DFT results

Crystal & Symmetry & Method & Theoretical band-gap energy [eV] \\
\hline
tetragonal tin lead silicide (SnPbSi$_{14}$) & P$\bar{4}$2m, #111 & optB86b-vdW & 0.00 \\